{"formula": "La2Ni3Ga", "sg": "P63/mmc", "xc": "DFT-r2SCAN", "spectral width of the hyperbolic regime [eV]": 0.00, "mean imaginary part of the interband dielectric function from 800 to 2500 nm": 44}
{"formula": "MoPd5Au4", "sg": "P4/mmm", "xc": "DFT-r2SCAN", "spectral width of the hyperbolic regime [eV]": 0.00, "mean imaginary part of the interband dielectric function from 800 to 2500 nm": 49}
{"formula": "La3Zn2In", "sg": "P4/mmm", "xc": "DFT-r2SCAN", "spectral width of the hyperbolic regime [eV]": 0.00, "mean imaginary part of the interband dielectric function from 800 to 2500 nm": 33}
{"formula": "Hf2ZrTi3N6", "sg": "C2/m", "xc": "DFT-r2SCAN", "spectral width of the hyperbolic regime [eV]": 0.00, "mean imaginary part of the interband dielectric function from 800 to 2500 nm": 18}
{"formula": "Ba2PdGa7", "sg": "P-4m2", "xc": "DFT-r2SCAN", "spectral width of the hyperbolic regime [eV]": 0.00, "mean imaginary part of the interband dielectric function from 800 to 2500 nm": 34}
{"formula": "Sr3MgCu3", "sg": "Cmcm", "xc": "DFT-r2SCAN", "spectral width of the hyperbolic regime [eV]": 0.00, "mean imaginary part of the interband dielectric function from 800 to 2500 nm": 40}
{"formula": "BaAgIn3", "sg": "Cmcm", "xc": "DFT-r2SCAN", "spectral width of the hyperbolic regime [eV]": 0.00, "mean imaginary part of the interband dielectric function from 800 to 2500 nm": 31}
{"formula": "Y4PtCu3", "sg": "Pmm2", "xc": "DFT-r2SCAN", "spectral width of the hyperbolic regime [eV]": 0.00, "mean imaginary part of the interband dielectric function from 800 to 2500 nm": 41}
{"formula": "SrPdIn3", "sg": "I4mm", "xc": "DFT-r2SCAN", "spectral width of the hyperbolic regime [eV]": 0.00, "mean imaginary part of the interband dielectric function from 800 to 2500 nm": 29}
{"formula": "Ba2IrPtAl4", "sg": "Amm2", "xc": "DFT-r2SCAN", "spectral width of the hyperbolic regime [eV]": 0.00, "mean imaginary part of the interband dielectric function from 800 to 2500 nm": 31}
{"formula": "BaPd6Sb4", "sg": "P-6m2", "xc": "DFT-r2SCAN", "spectral width of the hyperbolic regime [eV]": 0.00, "mean imaginary part of the interband dielectric function from 800 to 2500 nm": 41}
{"formula": "CeRh3B2", "sg": "P6/mmm", "xc": "DFT-r2SCAN", "spectral width of the hyperbolic regime [eV]": 0.00, "mean imaginary part of the interband dielectric function from 800 to 2500 nm": 32}
{"formula": "ZrN", "sg": "P63/mmc", "xc": "DFT-r2SCAN", "spectral width of the hyperbolic regime [eV]": 0.26, "mean imaginary part of the interband dielectric function from 800 to 2500 nm": 6.2}
{"formula": "Pt2AgB", "sg": "Cmcm", "xc": "DFT-r2SCAN", "spectral width of the hyperbolic regime [eV]": 0.01, "mean imaginary part of the interband dielectric function from 800 to 2500 nm": 27}
{"formula": "Sr2Pd2Cu", "sg": "Immm", "xc": "DFT-r2SCAN", "spectral width of the hyperbolic regime [eV]": 0.00, "mean imaginary part of the interband dielectric function from 800 to 2500 nm": 21}
{"formula": "Sr2PdIn3", "sg": "Cm", "xc": "DFT-r2SCAN", "spectral width of the hyperbolic regime [eV]": 0.03, "mean imaginary part of the interband dielectric function from 800 to 2500 nm": 37}
{"formula": "Sc2MgCu", "sg": "P4/mmm", "xc": "DFT-r2SCAN", "spectral width of the hyperbolic regime [eV]": 0.00, "mean imaginary part of the interband dielectric function from 800 to 2500 nm": 36}
{"formula": "MgPd2Si", "sg": "Cmcm", "xc": "DFT-r2SCAN", "spectral width of the hyperbolic regime [eV]": 0.00, "mean imaginary part of the interband dielectric function from 800 to 2500 nm": 28}
{"formula": "YGa4Al", "sg": "Pmma", "xc": "DFT-r2SCAN", "spectral width of the hyperbolic regime [eV]": 0.00, "mean imaginary part of the interband dielectric function from 800 to 2500 nm": 85}
{"formula": "Sr2Pd4InGe3", "sg": "P-4m2", "xc": "DFT-r2SCAN", "spectral width of the hyperbolic regime [eV]": 0.00, "mean imaginary part of the interband dielectric function from 800 to 2500 nm": 38}
{"formula": "Fe2CoGe", "sg": "P4/mmm", "xc": "DFT-r2SCAN", "spectral width of the hyperbolic regime [eV]": 0.00, "mean imaginary part of the interband dielectric function from 800 to 2500 nm": 29}
{"formula": "SrPt2Ge2", "sg": "I4/mmm", "xc": "DFT-r2SCAN", "spectral width of the hyperbolic regime [eV]": 0.00, "mean imaginary part of the interband dielectric function from 800 to 2500 nm": 30}
{"formula": "SrAg3Ga2", "sg": "C2/m", "xc": "DFT-r2SCAN", "spectral width of the hyperbolic regime [eV]": 0.00, "mean imaginary part of the interband dielectric function from 800 to 2500 nm": 45}
{"formula": "Sc2AgS", "sg": "Cmcm", "xc": "DFT-r2SCAN", "spectral width of the hyperbolic regime [eV]": 0.00, "mean imaginary part of the interband dielectric function from 800 to 2500 nm": 31}
{"formula": "Pd2PtAgB", "sg": "P4/mmm", "xc": "DFT-r2SCAN", "spectral width of the hyperbolic regime [eV]": 0.00, "mean imaginary part of the interband dielectric function from 800 to 2500 nm": 42}
{"formula": "NiGe", "sg": "P6/mmm", "xc": "DFT-r2SCAN", "spectral width of the hyperbolic regime [eV]": 0.00, "mean imaginary part of the interband dielectric function from 800 to 2500 nm": 35}
{"formula": "Sc6PdIn2", "sg": "P-62m", "xc": "DFT-r2SCAN", "spectral width of the hyperbolic regime [eV]": 0.00, "mean imaginary part of the interband dielectric function from 800 to 2500 nm": 27}
{"formula": "Ni3Si", "sg": "Pmmn", "xc": "DFT-r2SCAN", "spectral width of the hyperbolic regime [eV]": 0.00, "mean imaginary part of the interband dielectric function from 800 to 2500 nm": 40}
{"formula": "RhAu2Ga8", "sg": "C2/m", "xc": "DFT-r2SCAN", "spectral width of the hyperbolic regime [eV]": 0.00, "mean imaginary part of the interband dielectric function from 800 to 2500 nm": 64}
{"formula": "TaAu3Zn2", "sg": "P4/mmm", "xc": "DFT-r2SCAN", "spectral width of the hyperbolic regime [eV]": 0.00, "mean imaginary part of the interband dielectric function from 800 to 2500 nm": 45}
{"formula": "La4CuAl", "sg": "P21/m", "xc": "DFT-r2SCAN", "spectral width of the hyperbolic regime [eV]": 0.00, "mean imaginary part of the interband dielectric function from 800 to 2500 nm": 50}
{"formula": "BaIrZn2", "sg": "Cmcm", "xc": "DFT-r2SCAN", "spectral width of the hyperbolic regime [eV]": 0.00, "mean imaginary part of the interband dielectric function from 800 to 2500 nm": 23}